{"compound": "CsNO2", "space_group": "C2", "method": "HSE", "remark": "without LO-TO splitting", "top optical phonon [cm-1]": 1420}
{"compound": "TiWAl", "space_group": "Fmm2, No. 42", "method": "GGA-PBEsol", "remark": "without LO-TO splitting", "top optical phonon [cm-1]": 349}
{"compound": "Au₂InPd₂Sb", "space_group": "P4̄m2, No. 115", "method": "PET-OMAD-S (machine-learned potential)", "remark": "without LO-TO splitting", "top optical phonon [cm-1]": 176}
{"compound": "SrPbO₃ (strontium plumbate)", "space_group": "C2/m, No. 12", "method": "GGA-PBEsol", "remark": "without LO-TO splitting", "top optical phonon [cm-1]": 585}
{"compound": "Mn₃Co₄Ge", "space_group": "I4/mmm, No. 139", "system": "under biaxial strain of -0.8% in the (100) plane", "method": "GGA-PBEsol", "remark": "without LO-TO splitting", "top optical phonon [cm-1]": 313}
{"compound": "KRhTe₂", "space_group": "P3̄m1, No. 164", "method": "r²SCAN", "remark": "without LO-TO splitting", "top optical phonon [cm-1]": 197}
{"compound": "CsLi₂BiBr₆", "space_group": "R3̄, No. 148", "system": "under biaxial strain of +0.5% in the (101̄0) plane", "method": "r²SCAN", "remark": "without LO-TO splitting", "top optical phonon [cm-1]": 245}
{"compound": "NaRbBi2S4", "space_group": "C2", "method": "HSE", "remark": "without LO-TO splitting", "top optical phonon [cm-1]": 298}
{"compound": "Y2ZrAs3", "space_group": "I4/mmm", "method": "r²SCAN", "remark": "without LO-TO splitting", "top optical phonon [cm-1]": 225}
{"compound": "Y₂InAlN₄", "space_group": "P3m1, No. 156", "method": "GGA-PBEsol", "remark": "without LO-TO splitting", "top optical phonon [cm-1]": 744}
{"compound": "Ir₄In₄AlB", "space_group": "C2/m, No. 12", "method": "GGA-PBEsol", "remark": "without LO-TO splitting", "top optical phonon [cm-1]": 670}
{"compound": "TiSiO₄ (titanium orthosilicate)", "space_group": "C222₁, No. 20", "method": "rigid-ion Morse (force field)", "remark": "without LO-TO splitting", "top optical phonon [cm-1]": 1057}
{"compound": "L12 CrNi₃", "space_group": "Pm3̄m, No. 221", "method": "rVV10", "remark": "without LO-TO splitting", "top optical phonon [cm-1]": 276}
{"compound": "TiAuIn₂", "space_group": "P4/mmm, No. 123", "system": "-3.6% [001] uniaxial strain, lateral dimensions fixed", "method": "r²SCAN", "remark": "without LO-TO splitting", "top optical phonon [cm-1]": 245}
{"compound": "Fr₄ZnAs₂", "space_group": "R3̄m, No. 166", "system": "using the Fr₄ZnP₂ cell parameters", "method": "PET-MAD-S 1.6+D3(BJ) (machine-learned potential)", "remark": "without LO-TO splitting", "top optical phonon [cm-1]": 361}
{"compound": "CaAl₂Te₄", "space_group": "I422, No. 97", "method": "GGA-PBEsol", "remark": "without LO-TO splitting", "top optical phonon [cm-1]": 341}